Calculated properties

TaTi2SiC4 (space group P3m1) by HSE -> density of states within about 0.2 eV of the Fermi level 0.204 states/eV per atom, shear modulus (Hill average) 71.20 GPa, Young's modulus (Hill average) 190.7 GPa, elastic constant C11 323.9 GPa, elastic constant C12 135.3 GPa, elastic constant C13 136.7 GPa
Zr3AlC2N2 (space group P3m1), on the lattice of Nb3AlC2N2 by HISS+SOC -> density of states within about 0.2 eV of the Fermi level 0.413 states/eV per atom
LaScNi₂Ga₂ (space group P3̄m1) by SCAN -> density of states within about 0.2 eV of the Fermi level 0.860 states/eV per atom
GaGeAs (space group R3̄m), cell parameters taken from GaGeSb by PBEsol+D3(BJ) -> density of states within about 0.2 eV of the Fermi level 0.049 states/eV per atom
VPd (space group P4/nmm) by GGA-PBEsol -> density of states within about 0.2 eV of the Fermi level 1.006 states/eV per atom, elastic constant C11 208.6 GPa, elastic constant C12 236.1 GPa, elastic constant C13 185.3 GPa, elastic constant C33 234.7 GPa, elastic constant C44 84.85 GPa
Sb₃GaP₄ (space group P3m1), cell parameters taken from In₃GaP₄ by WC -> density of states within about 0.2 eV of the Fermi level 0.374 states/eV per atom
BeCd₃S₂Se₂ (space group R3m) by AM05 -> density of states within about 0.2 eV of the Fermi level 0.136 states/eV per atom
TaHfInC (space group P6̄m2) by MS0 -> density of states within about 0.2 eV of the Fermi level 0.291 states/eV per atom
Sr₃Zn₄ (space group Immm) by HSE -> density of states within about 0.2 eV of the Fermi level 0.718 states/eV per atom
Sc4SnN2S (space group P-6m2) by HSE -> density of states within about 0.2 eV of the Fermi level 0.277 states/eV per atom
Nb₂BAs (space group P6₃/mmc) by HSE -> density of states within about 0.2 eV of the Fermi level 0.251 states/eV per atom, shear modulus (Hill average) 136.9 GPa, Young's modulus (Hill average) 337.5 GPa, elastic constant C11 332.8 GPa, elastic constant C12 129.5 GPa, elastic constant C13 147.1 GPa
LiIr₂ (space group Fd3̄m) by r²SCAN -> density of states within about 0.2 eV of the Fermi level 1.439 states/eV per atom
NbTiMo₄ (space group Cmmm) by r²SCAN -> density of states within about 0.2 eV of the Fermi level 0.561 states/eV per atom, Drude plasma energy (mean over directions) 6.479 eV, resistivity times mean free path, ρλ (mean over directions) 8.340 10⁻¹⁶ Ω m²
1T-SiTe2 (space group P-3m1), +1.2% biaxial strain in the (0001) plane by DFT-LDA -> density of states within about 0.2 eV of the Fermi level 0.497 states/eV per atom, mean Fermi velocity 5.145 10⁵ m/s, energy relative to the unstrained cell 3.068 meV/atom, mean in-plane stress, positive in tension 1.308 GPa
Nb₄Cu₃ (space group P6/mmm) by HSE -> density of states within about 0.2 eV of the Fermi level 0.682 states/eV per atom
Ti3Ge (space group Pm-3n), on the lattice of Ti3Sn by GGA-PBEsol -> density of states within about 0.2 eV of the Fermi level 1.673 states/eV per atom, largest spin moment on one atom 0.000 μB
HfRu2B2 (space group I4/mmm), at 8 GPa by WC -> density of states within about 0.2 eV of the Fermi level 0.590 states/eV per atom
Ti₂S (space group P6₃/mmc), cell parameters taken from Hf₂S by GGA-PBEsol -> density of states within about 0.2 eV of the Fermi level 0.948 states/eV per atom
Pt₂Ni₂GeSi (space group P4mm) by rev-vdW-DF2 -> density of states within about 0.2 eV of the Fermi level 0.142 states/eV per atom
Y₂SeS (space group R3m) by optB88-vdW -> density of states within about 0.2 eV of the Fermi level 0.169 states/eV per atom
V₅Ga (space group Cmmm) by GGA-PBEsol -> density of states within about 0.2 eV of the Fermi level 1.019 states/eV per atom, shear modulus (Hill average) 61.35 GPa, Young's modulus (Hill average) 165.8 GPa, Poisson's ratio (Hill average) 0.351, longitudinal speed of sound in a polycrystal 6.250 km/s, transverse speed of sound in a polycrystal 2.993 km/s
CrCoPt2 (space group P4/mmm) by DFT-LDA (remark: doubtful) -> density of states within about 0.2 eV of the Fermi level 1.162 states/eV per atom, mean Fermi velocity 2.748 10⁵ m/s, spin polarisation near the Fermi level 88.78 %, largest spin moment on one atom 2.445 μB
BaLaPt₂Bi₂ (space group P3̄m1) by HSE -> density of states within about 0.2 eV of the Fermi level 0.282 states/eV per atom
BaMg₂Ge₂ (space group I4/mmm) by HSE -> density of states within about 0.2 eV of the Fermi level 0.175 states/eV per atom